- low-cristobalite SiO2(101) carrying 4.9 surface-bound Cl per nm², (dimethylamino)trimethylsilane adsorbed, A = 1.63 nm², P = 10 Pa: transition-state theory on rev-vdW-DF2//r2SCAN+rVV10 (remark: not checked against measurements) log10 θeq of the intact molecule at 250 °C, neglecting reactions -9.5
- β-Si3N4(0001) surface terminated with 6.0 OH nm⁻² and 6.0 NH nm⁻², tricarbonyl(trimethylenemethane)ruthenium adsorbed on a full inhibitor layer of bis(dimethylamino)dimethylsilane (bound by SiMe2(NMe2)2 + H* → SiC4H12N* + C2H7N; 2.0 per nm²), A = 1.50 nm², P = 10 Pa: transition-state theory on HSE06-D3(BJ)//r2SCAN+rVV10 (remark: not checked against measurements; the slab has a lower form; with estimated vibrations) log10 θeq of the intact molecule at 250 °C, neglecting reactions -10.0
- bare Ru(0001), (1,3-cyclohexadiene)(p-cymene)ruthenium adsorbed on a full inhibitor layer of acetic acid (bound by AcOH → C2H3O2* + ½ H2; 7.6 per nm²), less one molecule per cell,, 1.57 nm² cell, gas at 10 Pa: transition-state theory on r2SCAN+rVV10 (remark: not checked against measurements; with estimated vibrations) log10 θeq of the intact molecule at 250 °C, neglecting reactions -10.3
- TiN(111), with a full layer of O in the places of the next N, and H on one O in three, isopropoxodimethylaluminium adsorbed, 0.93 nm² cell, gas at 10 Pa: transition-state theory on optB88-vdW//r2SCAN+rVV10 (remark: not checked against measurements) log10 θeq of the intact molecule at 250 °C, neglecting reactions -6.9